Calculated properties

TaNbP2 (Pmm2) (+1.5% biaxial strain in the (010) plane) was studied in LDA, where its mean atomic volume equals 16 Å³ per atom.

Within r2SCAN-L, ZrAuCu4 (F-43m) is found to have a density of electronic states g(E) within roughly 0.2 eV on either side of the Fermi level of 0.546 states/eV per atom.